Computed values

compound & symmetry & method & lowest optical phonon at the zone centre (negative if imaginary) [cm⁻¹] \\
\hline
MnRhNiZn & Pmmm, No. 47 & SevenNet-0 (machine-learned potential) & 72.06 \\
MoRu2RhAl2 & P4mm & PET-OMat-S (machine-learned potential) & 117.3 \\